trigonal GeSi<sub>3</sub> [P3m1], neutral Si monovacancy (next to 3 Ge and 1 Si), Ge-rich case, periodic cell with 36 atoms by r2SCAN → energy of formation 2.88 eV
antifluorite Na<sub>2</sub>Te, neutral Na monovacancy, Te-rich case, periodic cell with 24 atoms by MACE-MPA-0 (machine-learned potential) → energy of formation 0.19 eV
Mo2SSeTe2 [Cm], neutral Te vacancy (V_Te) (site 4 of 4), 24-atom cell, from the pure elements by r2SCAN (remark: doubtful: it includes the strain energy of another functional's geometry) → energy of formation 2.85 eV
cubic Pb<sub>4</sub>TeSe<sub>3</sub> [Pm-3m], neutral Te monovacancy, 32-atom supercell, referenced to the pure elements by PBEsol → energy of formation 1.59 eV
C14 CaMg<sub>2</sub>, neutral Mg monovacancy (12-fold site), Mg-rich case, periodic cell with 36 atoms by r²SCAN+D4 (remark: doubtful: it includes the strain energy of another functional's geometry) → energy of formation 1.08 eV
CuPt-ordered InGaAs2 [R3m], neutral In vacancy, 28-atom cell, from the pure elements by SevenNet-l3i5 (machine-learned potential) → energy of formation 1.71 eV
Ga2S2Te [I41md], neutral Li interstitial, 30-atom cell, from the pure elements by PBEsol → energy of formation -0.32 eV
rhombohedral Li<sub>2</sub>TaNbO<sub>6</sub> [R3], neutral native O interstitial, 40-atom supercell, referenced to the pure elements by LDA (remark: doubtful: it includes the strain energy of another functional's geometry) → energy of formation 0.77 eV
orthorhombic In<sub>4</sub>P<sub>3</sub>Sb [Amm2], neutral In monovacancy (next to 3 P and 1 Sb), 32-atom supercell, referenced to the pure elements by PBEsol → energy of formation 1.84 eV
monoclinic MgCdZnO<sub>3</sub> [P2<sub>1</sub>/m], neutral Zn on the Mg site, 24-atom supercell, referenced to the pure elements by WC (remark: doubtful: it includes the strain energy of another functional's geometry) → energy of formation 2.65 eV
ferroelectric LiTaO3 [R3c], neutral Li vacancy, 40-atom cell, from the pure elements by optB88-vdW (remark: doubtful: it includes the strain energy of another functional's geometry) → energy of formation 5.38 eV
cubic Ir<sub>3</sub>Al [Pm-3m], neutral Al monovacancy, Ir-rich case, periodic cell with 32 atoms by TPSS (remark: doubtful: it includes the strain energy of another functional's geometry) → energy of formation 2.65 eV
cubic Si<sub>7</sub>C [P-43m], neutral C monovacancy, Si-rich case, periodic cell with 32 atoms by PET-OMAD-S (machine-learned potential) → energy of formation 2.88 eV
monoclinic TaAs<sub>2</sub> [C2/m], neutral As monovacancy (5-fold site), As-rich case, periodic cell with 36 atoms by PBEsol → energy of formation 3.23 eV
PbCdSeTe [R3m], neutral Pb vacancy, under +3% of biaxial strain in the (0001) plane (on the ordered crystal's own axes), 28-atom cell, from the pure elements by r2SCAN (remark: doubtful: it includes the strain energy of another functional's geometry) → energy of formation 1.92 eV
marcasite-type RuP<sub>2</sub>, neutral Ru monovacancy, P-rich case, periodic cell with 24 atoms by r2SCAN → energy of formation 2.72 eV